DFT results

| Crystal | Symmetry | Functional | Shear modulus (Hill average) [GPa] | Young's modulus (Hill average) [GPa] | Elastic constant C11 [GPa] | Elastic constant C12 [GPa] | Elastic constant C13 [GPa] | Elastic constant C33 [GPa] |
|---|---|---|---|---|---|---|---|---|
| Ac2HfN2Se2 | I4/mmm | SevenNet-0 (machine-learned potential) | 47.60 | 123.7 | 197.0 | 97.96 | 49.95 | 153.1 |